crystal, space group, theory, largest atomic moment [μB], magnetisation [T], lead of parallel spins over the best other order [meV per magnetic atom]
manganese hexafluorotitanate, "R-3, No. 148", r2SCAN+U, 4.25, 0.00, -1